Simulation summary

r2SCAN gives BaAu10Sn [Pmmm, No. 47] a formation enthalpy of -0.21 eV/atom.
r2SCAN predicts that ZnScGaO4 [Imma] has a rate of change of the band gap with pressure of 30.8 meV/GPa, a calculated band gap volume deformation potential of -5.44 eV, a calculated direct-gap volume deformation potential aV of -5.45 eV and an incompressibility K of 176 GPa.
r2SCAN+rVV10 gives SrIn2P2 [R-3m] a B/G of 1.57, a speed of sound (longitudinal) of 4.75 km s⁻¹, a shear sound velocity of 2.79 km s⁻¹, an average sound velocity of 3.09 km s⁻¹, a θD of 310 K and a κL,min of 0.65 W/(m K).
r2SCAN with spin–orbit coupling predicts that Bi3BS6 [Cmc21] has a valence-band spin splitting of 16 meV, a spin-splitting parameter α of the valence band of 0.10 eV Å and a conduction band spin-splitting energy of 320 meV.
r2SCAN predicts that Tl3Tm2ScS6 [C2/m, No. 12] has a S 3p-band center vs. VBM (occupied states) of -2.67 eV.
r2SCAN predicts that Sr8Pt2In [C2/m, No. 12] has an atomic volume of 37.7 A^3/atom.
r2SCAN+rVV10 gives Rb2Tl2Te2S [C2/m, No. 12] a dip position in the reflection spectrum of 490 nm and a dip reflectance of 20 %.
r2SCAN gives TiCuSb [I4/mmm, No. 139] a mean imaginary part of the interband dielectric function from 800 to 2500 nm of 27.
r2SCAN+rVV10 gives CoPdSe4 [P2/m, No. 10] a modulus of elasticity in shear of 28.3 GPa, an E of 74.5 GPa, a Poisson's ratio ν of 0.32, a D_calc of 7.09 g/cm^3, an incompressibility K of 59.2 GPa and a universal elastic anisotropy index of 2.9.
r2SCAN+rVV10 shifted to the HSE06 gap gives C8H14I2N2 [Cmce] a static index of refraction (electronic only) of 1.88, an ε_inf of 3.55, an index of refraction n for 589 nm light of 2.07, a static electronic birefringence of 0.223, a birefringence (λ = 589 nm) of 0.266 and a direct-transition absorption onset at α = 1 × 10⁴ cm⁻¹ of 1.76 eV.
r2SCAN predicts that La3Mg2Pd4 [C2/m, No. 12] has a lightness in the CIE L*a*b* color space of 77, a CIE a* of 3, a b* of 11 and a chroma C* of 12.
r2SCAN predicts that BaPt4Ga2 [P42/mnm, No. 136] has a bare conduction-electron plasma energy Ep of 4.30 eV, a smallest eigenvalue of the unscreened plasma frequency tensor of 3.23 eV, an energy of the lowest plasmon mode of 15.93 eV, a total solar absorptance of an opaque surface of 43 %, a fraction of daylight transmitted by a 10-nm-thick film of 23 % and a spectral extent of optical hyperbolicity of 0.00 eV.
r2SCAN gives CaNi2Zn5 [Immm, No. 71] a nearest-neighbour Ni–Zn distance of 2.33 Å and a nearest-neighbour Ca–Ni distance of 3.03 Å.
r2SCAN predicts that Sr3NiIn3Ge2 [P-62m] has a Ni 3d electron count per atom (filled states) of 9.0, an occupied Ni 3d band center relative to the Fermi level of -1.23 eV, an In 5s electron count per atom (filled states) of 1.3, an occupied In 5s band center relative to the Fermi level of -5.35 eV, an In 5p electron count per atom (filled states) of 2.4 and an occupied In 5p band center relative to the Fermi level of -2.41 eV.
r2SCAN predicts that the 119Sn Mössbauer parameters of Y2Zn3Sn [Pmm2, No. 25] has a tin isomer shift referenced to SnO2 or CaSnO3 of 1.76 mm/s, a tin quadrupole splitting Δ of -0.82 mm/s, an electric field gradient Vzz at Sn of 9.84 ×10²¹ V/m² and a quadrupole asymmetry parameter for tin of 0.04.
r2SCAN gives RbLuZnO3 [Cmcm, No. 63] a formation enthalpy of -2.45 eV/atom.